Calculated properties

HSE gives interstitial Na diffusion in bixbyite Y2O3 (path: the lowest for long-range travel, charge +1) (remark: a rival form or path lies close; not checked against measurements) a ΔP_min, lowest principal value of the transition-state elastic dipole tensor less the orientational average of the ground-state one (P > 0 for expansion) of -3.2 eV, an intermediate principal value of the saddle-point elastic dipole tensor relative to the orientation-averaged ground state (positive = expansive) of 6.5 eV and a ΔP_max, largest principal elastic dipole of the transition state after subtracting the orientation-averaged ground-state dipole (positive for dilatation of the crystal) of 7.4 eV.
r²SCAN on r²SCAN+rVV10 geometries gives the reaction Si-C + H2O → Si-OH + H-C of one molecule with one Si-C bond in amorphous SiOCN with 11 at.% H (Si40O40N18C10H14 model) (at one 1.98 Å bond picked for a low transition state and for a low product, with the attacked Si bonded to 2 O, 1 N and 1 C, and the leaving C to 2 H and 2 Si at angles of 97°, 109° and 140° to the bond) (remark: not checked against measurements; the glass is a bond-switching model) an energy of the pre-reaction complex relative to the gas-phase molecule and the bare glass of -0.47 eV.
r²SCAN predicts that B on Ga's site next to O on As's site in zinc-blende GaAs (F-43m) (charge +1, atom: B with 1 O at 1.32 Å and 2 As at 2.15 Å, part of the defect) has a ground-state Bader charge of B of 1.20 e.
BEEF-vdW on rescaled rev-vdW-DF2 geometries gives Rh(110) with one top-layer Rh atom replaced by In (remark: the same calculation in rev-vdW-DF2 missed its lab check on pure metals) a ΔE for host + InH3(g) → host with In in place of one Rh + 3/2 H2(g) + Rh(s) of -3.82 eV and an energy change on moving the impurity to this site from an equivalent site 5.2 Å below the surface of -1.50 eV.
r²SCAN ΔSCF on r²SCAN+rVV10 geometries predicts that an O atom (in CH3O3S, which has no bond to the surface; bonded to S; accepting an H bond from O; one of 3 alike) of reacted MeSO3H (split into CH3O3S (with no bond to the surface) and H (on O)) on TiN(111) with a mixed O/OH termination (O:OH = 2:1) filling all sites of the next N layer (adsorption density 1.08 nm⁻²) (remark: not checked against measurements; an idealized termination; other products may be lower) has an initial-state part of the O 1s shift (relative to O bonded to S in gaseous MeSO3H, after adding the adsorbate-free surface's work function) of -1.31 eV.
ωB97M-V/SMD//B3LYP-D4 with 12 explicit outer waters gives [Cu(C2H4N4)(H2O)2]+ in aqueous media (T-shaped, singlet, ligand bound by 1 ring N, protonated at ring N; ligand, in any protonation state: 3-amino-1,2,4-triazole) (remark: a structure keeps a stray imaginary mode) a Σq_IAO(outer H2O) of 0.30 e.
HSE06 on r²SCAN geometries gives an In atom (neighbours O at 2.11, 2.16, 2.17 and 2.25 Å; nearest metal Zn at 2.90 Å; 4.98 Å from the defect) with the most spin in its sphere at an O vacancy holding one H (charge 0; as H on metal; the missing O was bonded to 1 In, 1 Ga and 1 Zn; nearest metals Zn at 1.7 Å, In at 2.0 Å, Ga at 2.4 Å, Ga at 3.4 Å and Ga at 3.6 Å) in a-InGaZnO4 (cooling rate 3 K/ps) (remark: a learned potential made the glass; this form is never the stable one in HSE06) a s-orbital spin population in the atom's PAW sphere of 0.089 electrons, a p spin population ρp inside the atom's PAW sphere of 0.056 electrons and a d-projected spin population within the atomic PAW sphere of 0.015 electrons.
harmonic transition-state theory on r²SCAN+rVV10//rev-vdW-DF2 gives the reaction SiHI2* → SiHI* + I* on Si-terminated CoSi2(111) (remark: the same calculation in rev-vdW-DF2 missed its lab check on barriers) a base-10 logarithm of the forward reaction rate constant in s⁻¹ at 200 °C of 13.0, a base-10 logarithm of the forward reaction rate constant in s⁻¹ at 300 °C of 13.1, a base-10 logarithm of the forward reaction rate constant in s⁻¹ at 400 °C of 13.1 and a log10 of the backward rate constant in site⁻¹ s⁻¹ at 300 °C and unit coverages of 7.2.
scalar-relativistic LDA predicts that a two-atom system of uncharged Cr and Tl in free space (most stable electronic state found, E = 0 for the dissociated atoms) (remark: not checked against measurements; lacks spin-orbit coupling, which matters here) has a V(r = 1.6 Å) of 14.73 eV, a V(r = 1.8 Å) of 5.731 eV, a V(r = 2 Å) of 1.614 eV, a V(r = 2.2 Å) of -0.352 eV, a V(r = 2.4 Å) of -1.301 eV and a V(r = 2.6 Å) of -1.656 eV.
RPBE//rev-vdW-DF2 predicts that the reaction CHCC(CH)CHC* → CHCCHC* + CHC* on Ru(10-15) (remark: not checked against measurements) has a reaction energy E_rxn, non-interacting separate adsorbates of -0.95 eV.
RPBE//rev-vdW-DF2 predicts that Al(N(CH3)2)3 adsorbed on Al/Rh-terminated RhAl(110) precovered with 12.4 F per nm² (1.77 nm² cell) (remark: the same calculation in rev-vdW-DF2 missed its lab check on clean surfaces; the surface itself rearranges; the layer rearranges into a higher form than its reference, and a lower one may exist; an adsorbed state may be short-lived; the layer has a lower arrangement that the search missed; may include a further rebuilding of the surface) has an adsorption energy ΔE_ads (exothermic negative) of -0.37 eV.
transition-state theory on ωB97M-V//r²SCAN+rVV10 predicts that (ethylcyclopentadienyl)(pyrrolyl)ruthenium adsorbed on AlN(0001), with NH2 on three in four of the top Al atoms and NH3 on the rest (1.00 nm² cell) (remark: not checked against measurements; the polar slab has an unscreened field) has a kB T² d ln k_des/dT for molecular desorption at 250 °C of 0.78 eV, a log10 k_des (k_des in s⁻¹) for desorption of the intact molecule at 150 °C of 8.4, a log10 k_des (k_des in s⁻¹) for desorption of the intact molecule at 250 °C of 10.2, a log10 k_des (k_des in s⁻¹) for desorption of the intact molecule at 350 °C of 11.4 and a log10 k_des (k_des in s⁻¹) for desorption of the intact molecule at 450 °C of 12.2.
r²SCAN predicts that Hf on the Zr site paired with a H interstitial in m-ZrO2 (charge +1, C1 symmetry, local vibrational mode: the 2nd highest of 2, a bend or wag of H across its bond to O) has a mode kinetic energy fraction on the defect H of 0.88 and a fraction of the mode's kinetic energy on one O atom 0.98 Å from the defect H atom of 0.07.
GGA-PBEsol predicts that hexagonal Al3Pd2La (#191) (r2SCAN lattice parameters and atomic positions) has an average Fermi velocity of 6.93 ×10⁵ m/s.
a collision-limit estimate on CCSD(T)//PBE0-D3(BJ) predicts that the gas-phase reaction Sc(SiH3)3 → Sc(SiH3)2 + SiH3 (remark: not checked against measurements; the program warned about an electronic state) has a log10 of an upper bound on the high-pressure rate constant in s⁻¹ at 200 °C of -8.6, a log10 of an upper bound on the high-pressure rate constant in s⁻¹ at 300 °C of -4.2 and a log10 of an upper bound on the high-pressure rate constant in s⁻¹ at 400 °C of -1.1.
r²SCAN+rVV10//rev-vdW-DF2 predicts that SiICH2CHCH2* on Si-terminated NiSi2(111) (remark: the same calculation in rev-vdW-DF2 missed its lab check) has an energy of formation from CH4(g), SiH4(g), HI(g) and H2(g) of 0.94 eV.
r²SCAN predicts that interstitial N in wurtzite GaN (P63mc) (charge +2, C1 but nearly Cs symmetry, local vibrational mode: the highest of 3, mainly a stretch of N-N) has a vibrational frequency in the harmonic approximation of 1780 1/cm, a harmonic vibrational frequency with the defect's ¹⁴N replaced by ¹⁵N of 1750 1/cm and a harmonic frequency with ¹⁵N substituted for ¹⁴N at an N site 1.19 Å from the defect N atom of 1750 1/cm.
HSE predicts that P on the Si site in hafnon (HfSiO4) (charge 0, spin 1/2, about C2 symmetry, nucleus: Hf with 8 O at 2.11 to 2.27 Å, 3.5 Å from the atom with the most spin, mean of 2 alike) (remark: this charge is never the stable one; the isotropic part lacks core polarization) has an isotropic component of the ¹⁷⁷Hf hyperfine tensor of -6.56 MHz and an axial part (A∥ − A_iso)/2 of the ¹⁷⁷Hf hyperfine tensor of 0.31 MHz.
LC-ωPBE-D3(BJ)/SMD//B3LYP-D4 predicts that the Ge–Cl bond-breaking reaction of Ge(OH)3-Cl with water in the aqueous phase (associative mechanism, in pure water, 3 extra water molecules treated explicitly) (remark: this method missed its lab check) has a largest free energy barrier at 25 °C measured from the reactants or any preceding minimum of 32.6 kJ/mol and a log10(k_Eyring/s⁻¹) per bond at 25 °C in pure water of 7.1.
RPBE//r²SCAN+rVV10 gives the removal of one surface atom as CuI(g) on initially unpassivated copper (110) surface with iodine adsorbed to an areal density of 2.8 atoms/nm² (0.72 nm² supercell) (remark: not checked against measurements; an upper bound) an energy cost of removal at the easiest site found, with any ligands abstracted from the surface of 2.87 eV.
r²SCAN gives interstitial H in Ta (Im-3m) (remark: not checked against measurements) a formation energy relative to the most stable H site of 0.00 eV.
optB88-vdW//r²SCAN+rVV10 gives HfCl4 adsorbed on a full inhibitor layer of thiophene (bound by thiophene → C4H4S*; 2.7 per nm²), less one molecule per cell, on clean W(110) (surface cell area 1.48 nm²) (remark: not checked against measurements) an energy change on adsorption of the intact molecule (negative if bound) of -2.29 eV.
optB88-vdW//rev-vdW-DF2 gives the reaction Mo(N(CH3)2)* → Mo(CH3NCH2)* + H* on Mo/N-terminated β-Mo2N(001) (remark: this method puts whole depositions too far uphill) a reaction energy E_rxn, non-interacting separate adsorbates of 0.06 eV.
r²SCAN + spin-orbit coupling + a Boltzmann size-effect model predicts that tetragonal Ru2YSi2 (#139) (Fuchs–Sondheimer p = 0, no grain-boundary scattering, averaged over orientations) (remark: not checked against measurements; its bulk resistivity comes from a calculation that missed its lab check) has a square-wire resistivity at 295 K and 5 nm linewidth of 43.6 μΩ-cm, a square-wire resistivity at 295 K and 10 nm linewidth of 29.5 μΩ-cm, a square-wire resistivity at 295 K and 20 nm linewidth of 22.5 μΩ-cm and a square-wire resistivity at 295 K and 50 nm linewidth of 18.5 μΩ-cm.